Calculated properties

1. Al<sub>3</sub>C<sub>2</sub>NTi<sub>6</sub> [Cm, #8], +2.4% biaxial strain in the (010) plane: DFT-LDA computed band gap 0.00 eV
2. BiCuIn [P6<sub>3</sub>mc, #186]: HSE computed band gap 0.00 eV
3. Mg<sub>2</sub>Se<sub>4</sub>Si [I-42m, #121]: HSE computed band gap 3.69 eV
4. CdB2PbO6 [R-3], +2.4% biaxial strain in the (10-10) plane, other dimensions held: M06-SX computed band gap 2.99 eV
5. Mg2SSe [I41/amd], at 2 GPa: HSE computed band gap 3.27 eV
6. Ga2Se3 [I41md], +2.4% biaxial strain in the (001) plane: evGW0@r²SCAN computed band gap 3.30 eV; vs experimental value: unstrained Ga2Se3 (β, Cc): band gap 1.96 eV (300 K, indirect, electroabsorption)
7. chalcopyrite silver aluminium sulfide [I-42d, #122], +2.4% biaxial strain in the (110) plane: revTPSS computed band gap 2.00 eV; vs experimental value: unstrained AgAlS2 (chalcopyrite, I-42d): band gap 3.13 eV
8. Al<sub>3</sub>PdZr<sub>2</sub> [R-3m, #166]: HSE computed band gap 0.00 eV